At the PBEsol level, a (010)-oriented film of Sr₂PtI (about 9 Å thick (on the ordered crystal's own axes), with Br for the outermost I) shows a mean nearest-neighbour (NN) spacing of 2.980 Å, a thickness d from the bottommost to the topmost atom of 6.772 Å and a first-neighbor distance from a substitutional site to the film's host atoms of 3.171 Å.
At the HSEsol level, ordered Ba₁.₅Sr₁.₅LaIn₄ in I4/mmm (remark: doubtful: the cell and its end members may not have kept one structure) shows a ΔH_mix relative to Sr₃LaIn₄ (P4/mmm) and Ba₃LaIn₄ (P4/mmm) of 1.488 meV atom⁻¹.
At the MS2 level, Mo_Nb (q = 0) (site 2 of 2) in Nb₃MoN₄ in P-6m2 (32-atom cell, from the pure elements) (remark: doubtful: it includes the strain energy of another functional's geometry) shows an energy of formation of 2.05 eV.
According to r²SCAN+D3(BJ), ordered PtS₀.₇₅Se₁.₂₅ in Pm has a theoretical VBM–CBM gap of 0.17 eV.
At the r2SCAN level, Mn_Ni in Nb₃NiS₆ in P6₃22 (1 in 4) shows an energy of substitution of -1.32 eV.
At the r2SCAN level, Ag_Cl (q = 0) in Cs₂AgPbCl₆ in I4/m (40-atom cell, from the pure elements) (remark: doubtful) shows an energy of formation of 1.37 eV.
At the HISS level, a (11-20)-oriented film of PbSnTe₂ (about 9 Å thick ({110} on the underlying cubic axes), with S for the outermost Te) shows a theoretical lowest direct band-gap energy E_dir of 1.410 eV.
According to BEEF-vdW, the (100) surface of FePtPdNi in I-4m2 (3.8 Å film) has an E_vac − EF of 5.09 eV.
According to r2SCAN, Cu_Pt in Pt₆Pd₂B in Fm-3m (1 in 24) has a density of states within about 0.4 eV of the Fermi energy of 1.128 states/eV per atom.
At the r2SCAN level, Ni substituting for Nb in Mg3Nb6O11 in P-3m1 (1 in 12) (remark: doubtful: the result may have an error that comes from the set-up or the analysis) shows a doped-site bond distance d_avg, averaged over the 5 nearest neighbours of 2.330 Å.
At the PBEsol level, Cd_Ti in LiNbO3-type MgTiO₃ in R3c (1 in 8) shows a net spin magnetic moment per cell of 1.999 Bohr magnetons, a highest spin magnetic moment among all atomic sites of 0.241 Bohr magnetons and a median photon energy of the optical transitions of 0.903 eV.
At the optB86b-vdW+SOC level, V_F (q = 0) in BSF in P2₁/m (24-atom cell) shows a net spin magnetic moment per cell of 0.999 Bohr magnetons, a highest spin magnetic moment among all atomic sites of 0.377 Bohr magnetons and a largest absolute orbital contribution to an atom's magnetic moment of 0.000 Bohr magnetons.